Within mBEEF, Sn6Ge5Si (P3m1) (remark: doubtful: it includes the strain energy of another functional's geometry) is found to have an E_f of 0.14 eV atom⁻¹. the silver gold indium oxide AgAu3In4O8 (R-3m) was studied in Hartree-Fock+SOC, where its theoretical energy band gap equals 8.49 eV.